Simulation summary

Q: What does SG4 give for the (100) surface of Cu2InGaSe2Te2 (C2) (14.7 Å film) (remark: doubtful: it includes the strain energy of another functional's geometry)?
A: The surface energy is 0.56 J/m².

Task: estimate the GAM result for AlGa3SeTe5 (010) (Cm, #8) (film thickness 4.1 Å) (remark: doubtful: it includes the strain energy of another functional's geometry).
Answer: surface energy 0.15 J/m²